DFT results

[WC] CuWS4 [P2/c], at 6 GPa: density of states N(E) averaged over approximately EF ± 0.4 eV = 0.472 states/eV per atom
[HSE06] Pd8 Sn3 [C2/m, monoclinic]: density of states N(E) averaged over approximately EF ± 0.4 eV = 0.302 states/eV per atom